Calculated properties

the reaction SiOC(CH3)(CHC(CH3)(O))* → acac* + Si* on Ir(100) (acac: acetylacetonate) was studied in rev-vdW-DF2 (remark: the barrier may be too low, as DFT didn't follow the whole path), where its d(O–Si) at the transition state for the bond being cleaved equals 2.35 angstrom, its modulus of the imaginary harmonic frequency of the transition structure on a rigid slab equals 63 cm⁻¹, its q_Bader(ads) at the TS equals 0.36 e and its ZPE correction to Ea,fwd equals 0.02 eV.